DFT results

| compound | space group | case | method | atomic volume [Å3/atom] |
|---|---|---|---|---|
| Pb2HfSnO6 | P4/mmm | at 10 GPa | PBE | 13.4 |
| BaLi2Se2 | I4/mmm | - | PET-OMat-S (machine-learned potential) | 23.5 |